r²SCAN gives ScZrP2 in P4/mmm a density of states N(E) averaged over approximately EF ± 0.2 eV of 0.334 states/eV per atom, a mean magnitude of the group velocity on the Fermi surface of 7.280 10⁵ m/s, a ħω_p (directional average) of 5.291 eV, a Drude ħω_p (ab-plane component) of 5.194 eV, an intraband plasma frequency ωp (E ∥ c) of 5.480 eV and a product of resistivity and electron mean free path, averaged over directions of 14.08 10⁻¹⁶ Ω m².